Calculations on MnWO4 [P-1, no. 2] with BEEF-vdW (remark: not the ground state) yield a theoretical band gap of 1.01 eV.
With hybrid DFT (HSE06), we obtain for LaPdPt4 [Cmmm, no. 65] a volume per atom of 18.6 Å³/atom.
With DFT (r2SCAN), we obtain for CsLaSe2 [P-3m1, no. 164] (remark: without LO-TO splitting) a highest optical phonon frequency at Γ of 163 cm^-1.
With DFT (r2SCAN), we obtain for MgHgS2 [P-4m2] (-3% uniaxial strain along [100]) an energy difference ΔE with respect to the unstrained lattice of 3.592 meV per atom and a σ (uniaxial, tension positive) of -1.563 GPa.
Calculations on YZnIn2 [P4/mmm, no. 123] with DFT (PBEsol) yield a lowest optical-branch frequency at the BZ center (negative for an imaginary mode) of 87.73 cm^-1.
With vdW-DF2, we obtain for InAl3N3As [R3m, no. 160] ((0001)-plane biaxial strain: +1.5%) a volume per atom of 15.7 Å³/atom.
With N12-SX, we obtain for ordered Mg0.25Cd0.25Zn0.5S [I-4, no. 82] (remark: doubtful: it includes the strain energy of another functional's geometry) a mixing enthalpy with respect to I-42d CdZnS2 and I-42d MgZnS2 of -0.108 meV per atom.
Calculations on Li2SiSe2S [Cc, no. 9] with SevenNet-l3i5 (machine-learned potential) yield a bulk modulus K of 28 GPa.
With DFT (PBEsol), we obtain for Al6WO12 [R-3, no. 148] (at a pressure of 6 GPa) a lowest optical-branch frequency at the BZ center (negative for an imaginary mode) of 192.0 cm^-1, an ε_∞ (isotropic average) of 4.281, a directionally averaged long-wavelength refractive index of 2.069 and a birefringence (n_e − n_o) of -0.040.
Calculations on Hf4C2SbTe [P-6m2, no. 187] with DFT (PBEsol) yield an enthalpy of formation of -0.87 eV/atom.
With WC, we obtain for ScPtPdIn [Imm2, no. 44] a N(E) within ~0.4 eV of E_F of 0.496 states/eV per atom.
Calculations on stannite Cu2ZnGeS4 with DFT (r2SCAN) yield a lowest optical-branch frequency at the BZ center (negative for an imaginary mode) of 82.53 cm^-1.